Calculated properties

r2SCAN+rVV10 gives antipolar orthorhombic Pbca ZrO₂ with a praseodymium cation fraction of 12.5% and a compensating oxygen-vacancy concentration of 3.12% of O sites (cell and ions relaxed to zero stress, single Zr₂₈Pr₄O₆₂ SQS cell) an effective CN of Pr of 7.1, an average bond distance of Pr to its bonded neighbors of 2.397 angstrom, an effective CN of Zr of 6.5, an average bond distance of Zr to its bonded neighbors of 2.144 angstrom, an effective CN of O of 3.3 and an average bond distance of O to its bonded neighbors of 2.158 angstrom.

r2SCAN+rVV10 predicts that polar o-Hf₀.₅Zr₀.₅O₂ with 18.8% of the cations replaced by Pr and 4.69% of the O sites left vacant as compensation (cell and ions relaxed to zero stress, single Hf₁₃Zr₁₃Pr₆O₆₁ SQS cell) (remark: the polar phase is strongly distorted) has an effective CN of Pr of 7.3, an average bond distance of Pr to its bonded neighbors of 2.401 angstrom, an effective CN of Hf of 6.5, an average bond distance of Hf to its bonded neighbors of 2.130 angstrom, an effective CN of Zr of 6.4 and an average bond distance of Zr to its bonded neighbors of 2.141 angstrom.